Calculated properties

SevenNet-0 (machine-learned potential) run on FeRh2Pt [I-4m2] finished: cell volume per atom = 14.0 Å³ per atom
HSE06 run on Cu₅Ge [Cmmm] finished: mean density of states in a window of roughly ±0.4 eV centred on E_F = 0.246 states/eV per atom
WC run on (10-11)-oriented ZrCo₆Si₆ surface [P6/mmm], film thickness 11.0 Å finished: workfunction = 4.86 eV
HSE06 run on BaNi₂Si [Pmmn] finished: calculated E_gap = 0.00 eV
PET-OMAD-S (machine-learned potential) run on TiCoSi [P31m], silicon-site rhodium (next to 6 Co and 3 Ti), 1 in every 9 substituted finished: substitution energy E_sub = 1.92 eV
HSEsol run on (001)-oriented ordered Zr₀.₂Ti₀.₈ surface [I4/m], film thickness 8.3 Å finished: workfunction = 3.93 eV
r2SCAN run on (001)-oriented Ni₂Cu surface [I4₁/amd], film thickness 20.9 Å finished: workfunction = 4.82 eV
HISS run on (010)-oriented SrAu₂SiSe₄ surface [I222], film thickness 19.3 Å finished: calculated E_gap = 2.32 eV